First-principles data

Formula, Space group, Case, Theory, Remark, Result
tantalum digermanide, -, "(0001) film, approximately 9 Å thick, with W on the outermost Ta sites", r²SCAN, "doubtful: the average over energy may be far from the value at the Fermi level itself, and can even change the other way", D(E) averaged from about 0.2 eV below to about 0.2 eV above E_F 0.542 states/eV per atom
hexagonal Laves phase ZrOs₂, -, "neutral vacant Os site (Va_Os) (6-fold site), 36-atom cell, Os-rich growth conditions", PBE, -, formation energy 2.9 eV
zirconium silicon sulfide (1 0 0), "P4/nmm, No. 129", t_film = 12.4 Å, r²SCAN, -, average nearest-neighbor distance ⟨d_NN⟩ 2.571 Å; film thickness t from the outermost nuclear positions 10.86 Å; smallest interatomic separation 2.454 Å
Sn₂SiGeO₈, "Pmmm, No. 47", -, WC, doubtful: it includes the strain energy of another functional's geometry, formation energy from the elements -1.8 eV atom⁻¹
Hg₃STe₂, "P3m1, No. 156", "neutral vacant Hg site (Va_Hg) (next to 4 Te), vs. pure elements, 24 atoms/cell", MACE-MPA-0 (machine-learned potential), -, formation energy 0.7 eV
tungsten(IV) selenide, -, sheet, revPBE, -, electron affinity 3.5 eV
LaNiAlSb, Pmn21, "(100) surface, 8.5 Å film", PBE, -, surface energy 0.8 J/m2
Ge₃Si₃N₈, "R-3m, No. 166", "Bi replacing Ge (Bi_Ge), 1/6 substitution", PBE, -, substitutional energy 5.6 eV